DFT results

* N2H4* dissociation to NH2NH* + H* on (CH3)3CN/Mo(321) with 3.0 (CH3)3CN species/nm², supercell area of 1.67 nm²: r2SCAN+rVV10//rev-vdW-DF2 (remark: the same calculation in rev-vdW-DF2 missed its lab check on clean surfaces' barriers; the layer has a lower arrangement that the search missed; the search may have missed a lower arrangement of the layer) barrier height from the adsorbed reactant to the transition state 0.61 eV
* the reaction Ru(EtCp)(dmpd)* → Ru(dmpd)* + (EtCp)* on Ru(0001) precovered with 7.5 CO per nm², 1.59 nm² cell, dmpd: 2,4-dimethylpentadienyl: rev-vdW-DF2 (remark: this method missed its lab check on clean surfaces' barriers; a lower path may have been missed; the saddle is mainly another motion than the bond's breaking) barrier height from the adsorbed reactant to the transition state 0.90 eV
* the reaction Ir(cyclo[CCH2CH2CHCHCH2CH2CH])* → Ir* + cyclo[CCH2CH2CHCHCH2CH2CH]* on Ir(100): optB88-vdW//rev-vdW-DF2 (remark: the same calculation in rev-vdW-DF2 missed its lab check; a much lower path may exist; an earlier saddle may be higher; further bonds break past the saddle) barrier height from the adsorbed reactant to the transition state 1.26 eV
* dissociation of adsorbed CH3CH(CH3)NC(CH)NCH(CH3)CH3 into adsorbed CH3CH(CH3)NC(C)NCH(CH3)CH3 and H on the Co/Si-terminated CoSi2(110) surface: rev-vdW-DF2 (remark: this method missed its lab check) barrier height from the adsorbed reactant to the transition state 0.39 eV
* the reaction CH3NCCH2* → CH3N* + CH2C* on Al-terminated Ni2Al3(10-11): optB88-vdW//rev-vdW-DF2 (remark: the same calculation in rev-vdW-DF2 missed its lab check; the barrier may be far too high, as the path may not begin at the reactant's lowest pose) barrier height from the adsorbed reactant to the transition state 1.56 eV, energy of the activated complex relative to the reactant in the gas phase -1.73 eV
* the reaction CF3C(O)CCOH* → CF3C(O)CCO* + H* on Rh(100): rev-vdW-DF2 (remark: this method missed its lab check) barrier height from the adsorbed reactant to the transition state 1.22 eV, energy of the activated complex relative to the reactant in the gas phase -3.31 eV
* surface reaction SiBrCl2_ads → SiBrCl_ads + Cl_ads on tetragonal MoSi2(110) terminated by both Mo and Si atoms: optB88-vdW//rev-vdW-DF2 (remark: the same calculation in rev-vdW-DF2 missed its lab check) barrier height from the adsorbed reactant to the transition state 0.11 eV
* reaction Zr(N(CH3)2)* → Zr* + N(CH3)2* on Al-terminated D023-ZrAl3(110): RPBE//rev-vdW-DF2 (remark: the barrier may be too low, as DFT didn't follow the whole path; an earlier saddle may be higher) barrier height from the adsorbed reactant to the transition state 1.26 eV
* elementary reaction cyclo[CH2CH2CH2CH2CH2CH]_ads → cyclo[CH2CH2CH2CH2CHCH]_ads + H_ads over Si/Ti-terminated C54-type TiSi2(131) (axis setting a < b < c): optB88-vdW//rev-vdW-DF2 (remark: the same calculation in rev-vdW-DF2 missed its lab check) barrier height from the adsorbed reactant to the transition state 0.79 eV
* reaction Al(C2H5)2(acac)* → Al(C2H5)(acac)* + C2H5* on Al-terminated NiAl(100), acac: acetylacetonate: rev-vdW-DF2 (remark: this method missed its lab check) barrier height from the adsorbed reactant to the transition state 0.30 eV, energy of the activated complex relative to the reactant in the gas phase -2.93 eV
* surface step cyclo-CCH2CHCHCHCHCH2CH* → cyclo-CCCH2CHCHCHCHCH2* + H* on θ-CuAl2(101) (Al/Cu termination): optB88-vdW//rev-vdW-DF2 (remark: the same calculation in rev-vdW-DF2 missed its lab check; the surface itself rearranges) barrier height from the adsorbed reactant to the transition state 1.40 eV
* elementary step CH2OH* → CHOH* + H* on the Al/Cu-terminated η2-CuAl(001) surface, with cell axes ordered b < c < a: RPBE//rev-vdW-DF2 barrier height from the adsorbed reactant to the transition state 1.67 eV
* the reaction AlH(CH3)2* → AlH(CH3)* + CH3* on Al-terminated RuAl(100) precovered with 1.9 dmbd per nm², 1.61 nm² cell, dmbd: 2,3-dimethylbutadiene: optB88-vdW//rev-vdW-DF2 (remark: the same calculation in rev-vdW-DF2 missed its lab check on clean surfaces' barriers) barrier height from the adsorbed reactant to the transition state 0.86 eV, energy of the activated complex relative to the reactant in the gas phase -0.94 eV
* H loss from adsorbed CoH(PF3)4 to give Co(PF3)4* and H* on the Co/Si termination of CoSi(100) after preadsorption of 5.1 CH3/nm², supercell area of 1.56 nm²: rev-vdW-DF2 (remark: this method missed its lab check on clean surfaces' barriers; it may split as it lands; the barrier may be too high, as the path starts above the reactants' lowest state) barrier height from the adsorbed reactant to the transition state 0.65 eV
* cyclo[CH2CH2CH2CHCH]* → cyclo[CH2CH2CHCHCH]* + H* on Si/Ti-terminated Ti5Si3(0001): optB88-vdW//rev-vdW-DF2 (remark: the same calculation in rev-vdW-DF2 missed its lab check; the program warned about an electronic state) barrier height from the adsorbed reactant to the transition state 0.77 eV, energy of the activated complex relative to the reactant in the gas phase -1.16 eV
* dissociation of adsorbed SiHCl3 into adsorbed SiCl3 and H on the C-covered, Si-terminated Mo3Si(110) surface (8.9 C nm⁻²), supercell area of 1.35 nm²: rev-vdW-DF2 (remark: this method missed its lab check on clean surfaces' barriers; the surface itself rearranges; may include a further rebuilding of the surface) barrier height from the adsorbed reactant to the transition state 0.61 eV
* reaction IrCl3* → IrCl2* + Cl* on Si-terminated IrSi(011) (axes b < a < c) precovered with 3.8 N(CH3)2 per nm², supercell area of 1.57 nm²: RPBE//rev-vdW-DF2 (remark: the layer rearranges into a higher form than its reference, and a lower one may exist; an adsorbed state may be short-lived; it may split as it lands; the saddle has no imaginary mode on a rigid slab; an earlier saddle may be higher) barrier height from the adsorbed reactant to the transition state 0.16 eV
* SiClN(CH3)2* → N(CH3)2* + SiCl* on the Ni/Si-terminated NiSi(010) surface (b < a < c): rev-vdW-DF2 (remark: this method missed its lab check) barrier height from the adsorbed reactant to the transition state 0.31 eV